DFT results

## KRhSe2(10-10) surface (P-3m1), 9.9 Å thick layer
r²SCAN+rVV10 results
electron affinity: 3.80 eV

## FNbO3Rb2, (100) surface slab, slab thickness of about 10 Å
HSE results
electron affinity: 2.79 eV

## lanthanum disilicate(110) surface (C2/m), 17.0 Å thick layer
r²SCAN results
electron affinity: 1.05 eV

## GeO8TiZr2(100) surface (Imm2), 9.9 Å thick layer
HISS results
electron affinity: 4.57 eV

## Cl3FK2V(010) surface (Immm), 4.9 Å thick layer
r²SCAN results
remark: not the ground state
electron affinity: 1.85 eV

## barium sulfate(001) surface (Pnma), 10.7 Å thick layer
HSE results
electron affinity: 0.97 eV

## RbHgBr3 (C2/m), (110) surface, 8.3 Å film
MS0 results
electron affinity: 3.86 eV

## BiClF2(001) surface (Cmcm), 3.6 Å thick layer
HSEsol results
electron affinity: 4.65 eV

## Fe2Na2OSe2(100) surface (I4/mmm), 4.0 Å thick layer
HSE results
remark: doubtful
electron affinity: 2.45 eV

## La3AuS6 (P-1), (110) surface, 7.1 Å film
HSE results
electron affinity: 4.17 eV

## CdI2-type vanadium(II) bromide, ultrathin sheet, N = 4 layers
rVV10 results
remark: not the ground state
electron affinity: 3.53 eV

## silver indium sulfide(100) surface (Pna21), 14.0 Å thick layer
r²SCAN+D4 results
electron affinity: 4.81 eV